First-principles data

PET-MAD-S 1.6 (machine-learned potential) gives ordered Ge2.5Si0.5N4 [R-3m] an elastic stiffness constant C44 of 158.3 GPa, a ν (Hill average) of 0.202, a Vickers hardness HV from an empirical formula of 27.40 GPa, a longitudinal sound speed in the polycrystalline material of 8.828 km/s, a speed of sound (shear waves, polycrystal) of 5.394 km/s and a Debye characteristic temperature from elastic data of 835.2 K.
GGA-PBEsol gives ordered Cd0.2Zn0.8O [R3m] an elastic stiffness constant C44 of 23.75 GPa, a ν (Hill average) of 0.388, a longitudinal sound speed in the polycrystalline material of 5.402 km/s, a speed of sound (shear waves, polycrystal) of 2.308 km/s and a Debye characteristic temperature from elastic data of 334.4 K.
EAM (force field) gives Ta2CuAl3 [R-3m] (remark: doubtful: it relaxed to a cell whose proportions differ from the given one's by over 8%) an elastic stiffness constant C44 of 31.69 GPa, a ν (Hill average) of 0.370, a longitudinal sound speed in the polycrystalline material of 4.298 km/s, a speed of sound (shear waves, polycrystal) of 1.953 km/s and a Debye characteristic temperature from elastic data of 259.4 K.
SevenNet-0 (machine-learned potential) gives ordered Cd0.25Zn0.75Se0.75Te0.25 [P3m1] an elastic stiffness constant C44 of 6.98 GPa, a ν (Hill average) of 0.395, a longitudinal sound speed in the polycrystalline material of 3.404 km/s, a speed of sound (shear waves, polycrystal) of 1.421 km/s and a Debye characteristic temperature from elastic data of 160.6 K.
HISS gives PdAgZn2 [Fm-3m] an elastic stiffness constant C44 of 71.87 GPa and a ν (Hill average) of 0.375.
SevenNet-0 (machine-learned potential) gives RbRhTe2 [R-3m] an elastic stiffness constant C44 of 13.04 GPa, a ν (Hill average) of 0.360, a longitudinal sound speed in the polycrystalline material of 3.069 km/s, a speed of sound (shear waves, polycrystal) of 1.435 km/s and a Debye characteristic temperature from elastic data of 153.9 K.
PET-MAD-S 1.6 (machine-learned potential) predicts that PoAl2S4 [I4/m] has an elastic stiffness constant C44 of 18.64 GPa, a ν (Hill average) of 0.145, a longitudinal sound speed in the polycrystalline material of 3.688 km/s, a speed of sound (shear waves, polycrystal) of 2.378 km/s and a Debye characteristic temperature from elastic data of 267.2 K.
PET-MAD-S 1.6 (machine-learned potential) gives MgGa2GeN4 [I-42m] an elastic stiffness constant C44 of 153.8 GPa, a ν (Hill average) of 0.255, a longitudinal sound speed in the polycrystalline material of 7.691 km/s, a speed of sound (shear waves, polycrystal) of 4.412 km/s and a Debye characteristic temperature from elastic data of 645.6 K.
PET-MAD-S 1.6 (machine-learned potential) gives ZnSiN2 (zinc silicon nitride) [R3m] an elastic stiffness constant C44 of 83.63 GPa, a ν (Hill average) of 0.273, a longitudinal sound speed in the polycrystalline material of 8.117 km/s, a speed of sound (shear waves, polycrystal) of 4.532 km/s and a Debye characteristic temperature from elastic data of 687.3 K.
PET-MAD-S 1.6 (machine-learned potential) predicts that Ir2CuAl [P4mm] has an elastic stiffness constant C44 of 165.3 GPa, a ν (Hill average) of 0.312, a longitudinal sound speed in the polycrystalline material of 4.877 km/s, a speed of sound (shear waves, polycrystal) of 2.548 km/s and a Debye characteristic temperature from elastic data of 358.5 K.
PET-MAD-S 1.6 (machine-learned potential) gives ordered Mg0.2Zn0.8Te [I-4m2] an elastic stiffness constant C44 of 27.83 GPa, a ν (Hill average) of 0.291, a longitudinal sound speed in the polycrystalline material of 3.738 km/s, a speed of sound (shear waves, polycrystal) of 2.029 km/s and a Debye characteristic temperature from elastic data of 218.2 K.
PET-MAD-S 1.6 (machine-learned potential) predicts that Ba4N2HCl [R-3m] has an elastic stiffness constant C44 of 22.53 GPa, a ν (Hill average) of 0.263, a longitudinal sound speed in the polycrystalline material of 3.658 km/s, a speed of sound (shear waves, polycrystal) of 2.074 km/s and a Debye characteristic temperature from elastic data of 232.0 K.
Stillinger-Weber (force field) predicts that CdZn4SSe4 [R3m] has an elastic stiffness constant C44 of 28.86 GPa, a ν (Hill average) of 0.300, a longitudinal sound speed in the polycrystalline material of 4.557 km/s, a speed of sound (shear waves, polycrystal) of 2.434 km/s and a Debye characteristic temperature from elastic data of 284.1 K.
GGA-PBEsol predicts that KZnSb [P4/nmm] has an elastic stiffness constant C44 of 10.48 GPa, a ν (Hill average) of 0.276, a longitudinal sound speed in the polycrystalline material of 3.137 km/s, a speed of sound (shear waves, polycrystal) of 1.745 km/s and a Debye characteristic temperature from elastic data of 190.3 K.
GGA-PBEsol gives RbCs2P [Fm-3m] an elastic stiffness constant C44 of 12.63 GPa and a ν (Hill average) of 0.365.
SevenNet-l3i5 (machine-learned potential) gives Hf2ZrCN2 [P3m1] an elastic stiffness constant C44 of 137.6 GPa, a ν (Hill average) of 0.276, a longitudinal sound speed in the polycrystalline material of 6.154 km/s, a speed of sound (shear waves, polycrystal) of 3.423 km/s and a Debye characteristic temperature from elastic data of 492.9 K.